DFT results

Q: What does HSE06 give for Au6ZnCu2 (P-1, No. 2) (remark: doubtful: the cell and its end members may not have kept one structure)?
A: The alloy formation enthalpy from the C2/m parent compounds Au2Cu and Au2Zn is -10.47 meV per atom.